DFT results

When gaseous RuMeCl3⁻ (doublet, anion of: trichloro(methyl)ruthenium) is calculated with ωB97X-D3(BJ) (remark: a ground state's spin is unsure), the maximum Cl–Ru–Cl valence angle is 150 deg.